Computed values

Measurements on MgSe (F-43m) find a band gap of 4.05 eV (zinc blende, 300 K).
Q: What does HSE give for zinc blende MgSe?
A: The calculated bandgap is 3.6 eV.

Q: What does SevenNet-l3i5 (machine-learned potential) give for perovskite GdScO3?
A: The lowest zone-center optical phonon frequency (negative if imaginary) is 70.86 cm^-1.

Q: What does MACE-MPA-0 (machine-learned potential) give for Mn2FeNi9 (P-3m1, trigonal) (remark: without LO-TO splitting)?
A: The highest-frequency Γ mode without LO–TO splitting is 276 cm^-1.

Q: What does r²SCAN give for AlNbO4 (P2/c, monoclinic) (+2% biaxial strain in the (100) plane, other dimensions held)?
A: The lowest zone-center optical phonon frequency (negative if imaginary) is 144.7 cm^-1, the mean clamped-ion dielectric constant is 4.642 and the n_avg (long-wavelength limit, mean over directions) is 2.155.